| crystal | case | method | remark | energy change on going from the flat-lying to the heaped or upright form [eV] |
|---|---|---|---|---|
| monolayer MoSe2 with an adsorbed Fe_3 cluster | adsorption only, no surface reaction | r2SCAN+rVV10 | this method missed its lab check; rests on an intact structure that is metastable against reacting with the surface; the flat form isn't level | -0.04 |
| 3-atom Mg cluster on bare β-Si3N4(0001) | adsorption only, no surface reaction | GGA-PBEsol | the same calculation in r2SCAN+rVV10 missed its lab check; an atom lies within the surface; the surface is metastable, as it has a lower form | 0.77 |
| 2-atom Au nanocluster on the (101) face of α-cristobalite SiO2 carrying 2.4 Me3SiO groups/nm² and 2.4 OH groups/nm² | adsorption only, no surface reaction | GGA-PBEsol | the same calculation in r2SCAN+rVV10 missed its lab check; may include a change of the surface itself; an atom lies within the surface | 0.56 |
| Sb_4 on unpassivated Si(100) p(2×2) (buckled-dimer reconstruction) | adsorption only, no surface reaction | r2SCAN+rVV10 | this method missed its lab check | 0.75 |
| Zn6 cluster on defective freestanding 1L-MoS2, with 1 of every 16 top-face S atoms missing | adsorption only, no surface reaction | GGA-PBEsol | the same calculation in r2SCAN+rVV10 missed its lab check; only one of the forms has an atom in the vacancy; a larger cell may hold a lower, longer shape | -1.50 |